- Cs3KP2O6F2 in Pmn2_1: SevenNet-0 (machine-learned potential) isotropic aggregate V_S 1.627 km s⁻¹, Θ_D (elastic) 196.9 K